Calculated properties

r2SCAN predicts that Hf2GaC (R3m, No. 160) (under an applied pressure of 6 GPa) has a computed band gap of 0.00 eV.